With BEEF-vdW on rev-vdW-DF2 geometries, we obtain for an ordered monolayer of the carboxylic acid C13H23F3O2 (R-COOH → RCOO* + H*, R = 12,12,12-trifluorododecyl, H* on a surface anion) on clean (001) surface of monoclinic HfO₂ (packing density 3.79 molecules/nm², 1 per supercell) (remark: not checked against measurements; the surface may rebuild to a lower form; includes a rearrangement of the surface) an energy change per molecule on reaction of the gas with the uncoated surface (negative if energy is released) of -2.60 eV.